First-principles data

crystal	case	theory	remark	Marcus capture barrier (electron capture at charge +2) [eV]
monoclinic HfO2	Sn–vacancy complex (Sn_Hf–V_O), on the O site with 3 Hf neighbours at a mean 2.08 Å, net spin 0 μB at charge +2 and 1 μB at charge +1, in a metastable form at charge +2	DD-r2SCAN	one charge is never the lowest (negative U); such barriers missed their lab check, and real ones can be far lower	0.34